Within DFT-HSE06, an O vacancy with added H near the interface of orthorhombic Hf0.5Zr0.5O2(100) on amorphous SiO2 (0.7 Å into the orthorhombic Hf0.5Zr0.5O2 from interface 1) (remark: one site in one model; the defect moves or rebonds away from this site; the passivant doesn't stay bonded at the defect; its depth differs with its charge; not checked against measurements) is found to have a hydrogen binding energy (positive when bound, relative to the free atom) for a charge-conserving reaction at q = +2 of 0.61 eV. Within DFT-r2SCAN, Ag interstitial migration in bixbyite Y₂O₃ (path: the lowest for long-range travel, charge +1) (remark: not checked against measurements) is found to have an activation energy for migration of 0.52 eV. interstitial F in the Pt(111) subsurface (fluorine overlayer of 4.2 atoms/nm² (2 per cell), most loosely bound atom at its most stable interstitial site within a depth of 2.15 Å, others left adsorbed) was studied in rev-vdW-DF2 (remark: metastable, as a structure with a displaced host atom lies lower), where its lowest of the three vibrational frequencies of F (host atoms fixed) equals 273 cm-1, its F vibrational frequency (second highest of three modes, frozen lattice) equals 278 cm-1 and its wavenumber ν̃ of the highest of three localised fluorine vibrations in a static lattice equals 548 cm-1. A H–Mg defect pair (Hᵢ–Mg_Al) in AlN (charge +1, spin 1/2, about Cs symmetry, nucleus: Al with 4 N at 1.87 to 1.91 Å, 1.91 Å from the atom with the most spin, mean of 2 alike) was studied in DFT-HSE06 (remark: the isotropic part lacks core polarization), where its principal ²⁷Al hyperfine coupling of smallest magnitude equals -23.3 MHz, its ²⁷Al principal hyperfine constant Aii (middle in magnitude) equals -25.6 MHz and its principal ²⁷Al hyperfine coupling of largest magnitude equals -26.5 MHz. A H–Si defect pair (Hᵢ–Si_Al) in α-Al₂O₃ (total spin moment of 1 μB in the -1 charge state and 0 μB in the -2 charge state, with a metastable structure in the -1 charge state) was studied in DD-r2SCAN (remark: it has rearranged away from the named sites; such barriers missed their lab check, and real ones can be far lower), where its classical activation energy for electron capture at charge -1, from the CC diagram equals 0.00 eV and its Marcus barrier for conduction-band electron capture by the -1 charge state equals 0.00 eV. Zn_Ir in a-Ir₄₅Ta₅₅ (arithmetic mean over sites) was studied in DFT-r2SCAN (remark: not checked against measurements; a learned potential made the glass; only 2 sites gave a value; sites were chosen for an easy hop of the host's atom), where its binding energy of the solute–V_Ir pair at neighbouring sites (positive = bound) equals -0.18 eV and its migration energy for exchange with a neighbouring Ir vacancy equals 0.87 eV. Within rev-vdW-DF2, an ordered monolayer of the carboxylic acid C9H18O2 (R-COOH → RCOO* + H*, R = octyl, H* on a surface anion) on pristine MgO(100) (2-molecule cell, 3.25 molecules/nm²) (remark: this kind of calculation missed its lab check) is found to have a SAM thickness (uncoated surface's top atom to molecules' top atom, H atoms excluded) of 8.6 angstrom. Within DFT-r2SCAN, a single C atom inserted into amorphous Ti₃₅Si₂₂N₄₃ (ensemble average over cells, no zero-point contribution) (remark: not checked against measurements; a most stable site has a host atom moved to another place, and a lower one may have been missed; a site's energy may be too low, if the glass itself settled; a cell of the glass isn't fully settled; a learned potential made the glass) is found to have a heat of solution per atom at the most favorable site, relative to diamond of -0.38 eV.